DFT results

BaIrSi [P213]
functional: the learned potential PET-MAD, at its own relaxed structure and not DFT's
mean atomic volume of the MLFF-optimized structure: 24.25 Å³ per atom
ML-potential energy of formation for structures optimised with the same potential: -0.843 eV atom⁻¹
MLIP energy above competing phases (MLIP-relaxed structures): 51 meV/atom

NaAgIn4Sn [P4/mmm]
functional: DFT-PBEsol
cell volume per atom: 24.5 Å³ per atom

Na2HoIn3 [P-3m1]
functional: DFT (r2SCAN)
cell volume per atom: 25.6 Å³ per atom

ErOCl [P63mc], temperature: 300
functional: Boltzmann equation in r2SCAN+rVV10
average κL at room temperature (BTE, r2SCAN): 13.42 W m-1 K-1
κ_lat along the lowest-conductivity axis (T = 300 K, BTE, r²SCAN): 1.70 W m-1 K-1
κL,max/κL,min (r2SCAN+vdW, 300 K): 11.4
average frequency-normalised phonon broadening at room temperature from r2SCAN including dispersion interactions: 1.0 %
off-diagonal fraction κOD/κL at room temperature (BTE, r2SCAN): 1 %

Li4Cd3ZnP4 [P-43m]
functional: DFT (r2SCAN)
cell volume per atom: 18.0 Å³ per atom

TlNbS2 [P63/mmc]
functional: r2SCAN, for the best-conducting or the mean polarisation
lowest plasmon energy ħω_p (highest-conductivity or averaged polarization): 1.52 eV

Sc2GeB2 [P-6m2]
functional: DFT (r2SCAN)
cell volume per atom: 13.7 Å³ per atom

YOs4P12 [Im-3]
functional: a learned potential, quasi-harmonic to first order, on a structure that the potential relaxed and DFT didn't
αL (directional avg., 300 K, ML potential): 6.1 ppm/K
MLIP-predicted mean CLTE, 300 K to 1000 K: 6.9 ppm/K
Grüneisen γ (300 K, ML potential): 1.54
thermal pressure coefficient αK_T at room temperature (MLIP): 3.49 MPa/K
axial thermal expansivity along a at room temperature using a machine-learned force field: 6.1 ppm/K
coefficient of thermal expansion in the b direction at room temperature calculated with a machine learning interatomic potential: 6.1 ppm/K

NbMo2Ga [P42/mmc]
functional: DFT (r2SCAN)
fraction of incident solar radiation absorbed by a flat surface: 38 %
−Re(ε)/Im(ε) at a wavelength of 633 nm: 0.00
power reflection coefficient at 633 nm: 56 %
luminous transmittance in daylight (10 nm film): 16 %
reflectivity difference ΔR between polarisations at λ = 633 nm: 1 points
imaginary part of the interband dielectric function averaged over 800–2500 nm: 59.5

HgPt4S5 [C2/c]
functional: r2SCAN+rVV10
theoretical density: 9.77 g cm⁻³
E_compound − E_competing phases: 25 meV/atom
E_coh: 4.51 eV atom⁻¹

CaGa2P2 [P63/mmc]
functional: hybrid DFT (HSE06)
computed smallest direct band-gap energy Eg,dir: 1.64 eV

LiAl2B4 [Immm]
functional: linear response in r2SCAN
EPC constant λ: 0.24

2H-LiNbS2 [P63/mmc]
functional: an independent-particle absorption spectrum (r2SCAN+rVV10, shifted to HSE06's gap)
ion-clamped dielectric constant within the independent-particle approximation (IPA): 11.23
polarization anisotropy of the absorption onset: 0.24 eV
computed optical absorption edge minus bandgap: 0.85 eV

NiPtBeSi2 [P3m1]
functional: a learned potential, which relaxed it where DFT didn't
volume of the structure optimised with an ML potential alone: 12.56 Å³ per atom
formation energy from geometry optimization with a machine learning interatomic potential alone: -0.423 eV atom⁻¹
energy above hull (E_hull) from relaxation with only a machine learning interatomic potential: 99 meV/atom

BaPd4Ge12 [Im-3]
functional: DFT (r2SCAN)
cell volume per atom: 19.5 Å³ per atom

Li3NbO4 [C2]
functional: DFT (r2SCAN)
theoretical density: 4.03 g cm⁻³
E_compound − E_competing phases: 6 meV/atom
E_coh: 5.44 eV atom⁻¹